With GGA-PBEsol, we obtain for ordered Hf0.5Ti0.5N in P-6m2, no. 187 (ε_biax = -3% in the (10-10) plane, all other strains zero) (remark: doubtful) an energy relative to the unstrained cell of 44.52 meV/atom.

Calculations on Sr2Ti2O3Se3 in Cmmm (at 6 GPa) with PET-MAD-S 1.6 (machine-learned potential) yield a volume of 17.4 Å³/atom.